First-principles data

* α-AlNaO2 in R-3m: r²SCAN high-frequency dielectric constant ε_∞ 2.78, lowest optical phonon frequency at Γ 208 1/cm, ω_max(Γ) with LO–TO splitting 824 1/cm
* monoclinic ClO3RbU in P21/m: r²SCAN high-frequency dielectric constant ε_∞ 3.32, lowest optical phonon frequency at Γ 39 1/cm, ω_max(Γ) with LO–TO splitting 910 1/cm, lowest polar phonon frequency 47 1/cm, Δn(0) 1.53
* AuSiP in P63mc: HSE high-frequency dielectric constant ε_∞ 11.10, lowest optical phonon frequency at Γ 54 1/cm, ω_max(Γ) with LO–TO splitting 567 1/cm
* Na2TiMo2O9 in P3c1: r²SCAN high-frequency dielectric constant ε_∞ 5.35, lowest optical phonon frequency at Γ 32 1/cm, ω_max(Γ) with LO–TO splitting 959 1/cm
* orthorhombic LiMgO4V in Cmcm: r²SCAN high-frequency dielectric constant ε_∞ 3.41, lowest optical phonon frequency at Γ 116 1/cm, ω_max(Γ) with LO–TO splitting 985 1/cm
* monoclinic P4PdPt in P21/c: r²SCAN high-frequency dielectric constant ε_∞ 22.12, lowest optical phonon frequency at Γ 128 1/cm, ω_max(Γ) with LO–TO splitting 500 1/cm
* orthorhombic AuKSe in Pmma: r²SCAN high-frequency dielectric constant ε_∞ 4.67
* orthorhombic BeN2Th in Cmc21: r²SCAN high-frequency dielectric constant ε_∞ 6.68
* tetragonal LiPS4Zn in I-4: r²SCAN high-frequency dielectric constant ε_∞ 4.53, lowest optical phonon frequency at Γ 87 1/cm, ω_max(Γ) with LO–TO splitting 585 1/cm
* LiSc(CN2)2 in C2/m: GGA-PBEsol high-frequency dielectric constant ε_∞ 4.53, lowest optical phonon frequency at Γ 158 1/cm, ω_max(Γ) with LO–TO splitting 2231 1/cm, total width of the hyperbolic bands 496 1/cm
* KHgAs in Cmcm: r²SCAN high-frequency dielectric constant ε_∞ 7.36
* orthorhombic Be4MgS5 in Cmc21: r²SCAN high-frequency dielectric constant ε_∞ 4.72, lowest optical phonon frequency at Γ 134 1/cm, ω_max(Γ) with LO–TO splitting 642 1/cm, average polar-mode frequency ⟨ω⟩ 426 1/cm
* NaHf2N3 in Immm: GGA-PBEsol high-frequency dielectric constant ε_∞ 9.44, lowest optical phonon frequency at Γ 115 1/cm, ω_max(Γ) with LO–TO splitting 630 1/cm, average polar-mode frequency ⟨ω⟩ 193 1/cm
* SrAc2O4 in I-42d: r²SCAN high-frequency dielectric constant ε_∞ 4.31, lowest optical phonon frequency at Γ 57 1/cm, ω_max(Γ) with LO–TO splitting 490 1/cm, average polar-mode frequency ⟨ω⟩ 150 1/cm
* monoclinic BiBrSe3Sn2 in Cm: r²SCAN high-frequency dielectric constant ε_∞ 13.29
* elpasolite BiCs2F6Na in Fm-3m: HSE high-frequency dielectric constant ε_∞ 2.30, lowest optical phonon frequency at Γ 49 1/cm, ω_max(Γ) with LO–TO splitting 448 1/cm
* orthorhombic B6CLi in Amm2: r²SCAN high-frequency dielectric constant ε_∞ 7.10, lowest optical phonon frequency at Γ 265 1/cm, ω_max(Γ) with LO–TO splitting 1501 1/cm
* monoclinic N3PTi in Cc: r²SCAN high-frequency dielectric constant ε_∞ 5.45, lowest optical phonon frequency at Γ 199 1/cm, ω_max(Γ) with LO–TO splitting 1165 1/cm
* La2MgTiO6 in P21/m: r²SCAN high-frequency dielectric constant ε_∞ 4.87, lowest optical phonon frequency 88 1/cm, ω_max(Γ) with LO–TO splitting 722 1/cm
* orthorhombic PbS3Ti in Pnma: r²SCAN high-frequency dielectric constant ε_∞ 11.34, lowest optical phonon frequency at Γ -51 1/cm, ω_max(Γ) with LO–TO splitting 375 1/cm
* orthorhombic Li2NO2P in Cmc21: r²SCAN high-frequency dielectric constant ε_∞ 2.85, lowest optical phonon frequency at Γ 203 1/cm, ω_max(Γ) with LO–TO splitting 1188 1/cm, average polar-mode frequency ⟨ω⟩ 466 1/cm
* orthorhombic Bi2O6SrTe in Cmc21: r²SCAN high-frequency dielectric constant ε_∞ 4.90, lowest optical phonon frequency at Γ 44 1/cm, ω_max(Γ) with LO–TO splitting 711 1/cm, average polar-mode frequency ⟨ω⟩ 113 1/cm
* Li3H2F in Cmc21: r²SCAN high-frequency dielectric constant ε_∞ 2.56, lowest optical phonon frequency at Γ 125 1/cm, ω_max(Γ) with LO–TO splitting 1193 1/cm, average polar-mode frequency ⟨ω⟩ 471 1/cm
* orthorhombic LaLuO3 in Pnma: r²SCAN high-frequency dielectric constant ε_∞ 4.37, lowest optical phonon frequency at Γ 76 1/cm, ω_max(Γ) with LO–TO splitting 633 1/cm, average polar-mode frequency ⟨ω⟩ 123 1/cm
* orthorhombic Zn(HCO2)2 in Imm2: r²SCAN high-frequency dielectric constant ε_∞ 2.64, lowest optical phonon frequency at Γ -136 1/cm, ω_max(Γ) with LO–TO splitting 3011 1/cm
* orthorhombic PtSSi in Pmn21: r²SCAN high-frequency dielectric constant ε_∞ 13.68, lowest optical phonon frequency 111 1/cm, ω_max(Γ) with LO–TO splitting 504 1/cm, maximum refractive index n over all polarization directions 3.77, average transverse effective charge of platinum -1.84 e
* orthorhombic F2Nb2O6Zr in Cmm2: r²SCAN high-frequency dielectric constant ε_∞ 3.88, lowest optical phonon frequency -21 1/cm, ω_max(Γ) with LO–TO splitting 950 1/cm, maximum refractive index n over all polarization directions 2.10, largest principal value of Z*(Zr) 8.77 e
* rhombohedral Ba2HgO3 in R-3m: r²SCAN high-frequency dielectric constant ε_∞ 3.72
* rhombohedral LiN2Ta in R-3m: r²SCAN high-frequency dielectric constant ε_∞ 8.53, lowest optical phonon frequency at Γ 78 1/cm, ω_max(Γ) with LO–TO splitting 689 1/cm
* CdCl in Immm: r²SCAN high-frequency dielectric constant ε_∞ 4.28
* orthorhombic CdF6Pb2 in Immm: r²SCAN high-frequency dielectric constant ε_∞ 3.07, lowest optical phonon frequency at Γ 58 1/cm, ω_max(Γ) with LO–TO splitting 365 1/cm, average polar-mode frequency ⟨ω⟩ 128 1/cm
* tetragonal ordered K0.5Na0.5Cl in P4/mmm: r²SCAN high-frequency dielectric constant ε_∞ 2.34